Calculated properties

With r2SCAN meta-GGA, we obtain for AuPd2Sr in R-3m a colour CIELAB (L*) of 80, a colour CIELAB (a*) of 0.00, a colour CIELAB (b*) of 4 and a colour CIELAB (C*) of 4. With r2SCAN meta-GGA, we obtain for Ti5Ge2As2 in Cmce a colour CIELAB (L*) of 71, a colour CIELAB (a*) of 4, a colour CIELAB (b*) of -1 and a colour CIELAB (C*) of 4. With r2SCAN meta-GGA, we obtain for InRh4Sb3 in Pm a colour CIELAB (L*) of 77, a colour CIELAB (a*) of 1, a colour CIELAB (b*) of 4 and a colour CIELAB (C*) of 4. Calculations on Mo5Ta6Sb in Immm with r2SCAN meta-GGA yield a colour CIELAB (L*) of 80, a colour CIELAB (a*) of 1, a colour CIELAB (b*) of 2 and a colour CIELAB (C*) of 2. With r2SCAN meta-GGA, we obtain for Au2Pt4La3 in C2/m a colour CIELAB (L*) of 75, a colour CIELAB (a*) of -1, a colour CIELAB (b*) of 0.00 and a colour CIELAB (C*) of 1. Calculations on PtRh5W2 in Amm2 with r2SCAN meta-GGA yield a colour CIELAB (L*) of 84, a colour CIELAB (a*) of 1, a colour CIELAB (b*) of -3 and a colour CIELAB (C*) of 3. Calculations on Ga2Pd4Y3 in C2/m with r2SCAN meta-GGA yield a colour CIELAB (L*) of 78, a colour CIELAB (a*) of 5, a colour CIELAB (b*) of 11 and a colour CIELAB (C*) of 12. Calculations on Pt2FeSc in P4/mmm with r2SCAN meta-GGA yield a colour CIELAB (L*) of 78, a colour CIELAB (a*) of -2, a colour CIELAB (b*) of 0.00 and a colour CIELAB (C*) of 2.